{"compound": "KLiAgSbS4", "space_group": "P-42_1m", "method": "r2SCAN", "theoretical direct band gap [eV]": 1.69}
{"compound": "Cu2CdSiS4", "space_group": "I-4", "method": "r²SCAN+rVV10", "E_form [eV/atom]": -0.62}